formula; symmetry; functional; result
Ag2AuAsO4; I-42m, no. 121; GGA-PBE; "ρ 7.520 g/cm^3; mean distance to the closest neighbouring atom 2.001 Å; lattice constant a 6.222 Å; c-axis lattice parameter 6.293 Å; avg. NN distance at the Au site (8 neighbors) 2.836 Å"
HfF2Br2; Cmmm; PBE+D3(BJ); "ρ 4.353 g/cm^3; mean distance to the closest neighbouring atom 2.251 Å; lattice constant a 4.156 Å; b lattice parameter 16.63 Å; c-axis lattice parameter 4.153 Å; avg. NN distance at the Hf site (4 neighbors) 2.077 Å"
NbTaSSe3; P3m1, no. 156; PBE+D3(BJ); "ρ 7.240 g/cm^3; mean distance to the closest neighbouring atom 2.552 Å; lattice constant a 3.391 Å; c-axis lattice parameter 12.50 Å; avg. NN distance at the Nb site (6 neighbors) 2.589 Å"
Co-Pt-Al compound CoPt2Al2; Imm2, no. 44; GGA-PBE; "ρ 11.89 g/cm^3; mean distance to the closest neighbouring atom 2.491 Å; lattice constant a 2.784 Å; b lattice parameter 3.720 Å; c-axis lattice parameter 13.57 Å; avg. NN distance at the Pt site (12 neighbors) 2.771 Å"